BaCaTi2O6 (Amm2)
functional: RPBE
formation energy from the elements: -2.9 eV atom⁻¹

YMn3Nb3Ge6 (P6mm), +0.8% biaxial strain in the (0001) plane
functional: optB86b-vdW
magnetization M: 0.4 μ_B/atom

CdHgMn2S4 (P3m1)
functional: PET-OMat-S (machine-learned potential)
remark: not the ground state
lowest zone-centre optic mode frequency (negative when imaginary): 25.52 cm^-1

Sc4ZnPb (P-6m2)
functional: DFT (LDA)
N(E) within ~0.2 eV of EF: 1.409 states/eV per atom

HfV2C2Si (P3m1), -2.4% isotropic strain within the (0001) plane
functional: PET-OMat-S (machine-learned potential)
energy difference ΔE with respect to the unstrained lattice: 12.80 meV per atom
average in-plane stress (tensile positive): -7.215 GPa

ZrPdNi2Si4 (Pm)
functional: DFT (PBE)
N(E) within ~0.4 eV of EF: 0.422 states/eV per atom

ZnAl2CSi (P3m1), P = 3 GPa
functional: LAK
cell volume per atom: 16 Å3/atom

L12 AuCu3 (Pm-3m)
functional: DFT (PBEsol)
avg. NN distance rNN: 2.628 Å
lattice parameter along the a axis: 3.716 Å
⟨d⟩ from the Cu site to its 12 NNs: 2.628 Å
expt.: a = 3.75 Å (L1_2)

zinc-blende aluminum phosphide, -2% isotropic strain within the (001) plane
functional: DFT (PBEsol)
lowest zone-centre optic mode frequency (negative when imaginary): 443.6 cm^-1
average ε∞: 8.304
zero-frequency electronic refractive index (directional average): 2.882
double refraction (ne − no): 0.038
expt.: unstrained AlP (F-43m): refractive index 3.027; unstrained AlP (cubic, F-43m): electronic permittivity 7.4

PbRuAs2 (R3m)
functional: DFT (PBE)
remark: doubtful: it includes the strain energy of another functional's geometry
formation energy from the elements: 0.2 eV atom⁻¹

Ge2CO2 (I-4m2)
functional: mBJ
hole effective mass mh* harmonically averaged over directions: 0.852 m0

TiSiO4 (titanium orthosilicate) (P6_3mc)
functional: r²SCAN+rVV10
remark: doubtful
hole effective mass mh* harmonically averaged over directions: 1.878 m0

rock-salt rubidium bromide
functional: GW (G₀W₀@PBE)
calculated direct band gap: 7.003 eV
expt.: band gap 7.4 eV (rocksalt)

GaAl4P5 (I-4m2), +1% biaxial strain in the (001) plane
functional: AM05
energy difference ΔE with respect to the unstrained lattice: 1.634 meV per atom
average in-plane stress (tensile positive): 1.252 GPa

Ti2Nb3CrN6 (P3m1)
functional: DFT (PBEsol)
calculated electronic band gap: 0.0 eV

cubic zinc telluride
functional: DFT (r2SCAN)
B0: 50 GPa
expt.: bulk modulus 51 GPa (cubic ZnS type, mean cation polyhedral modulus, equals crystal's by symmetry)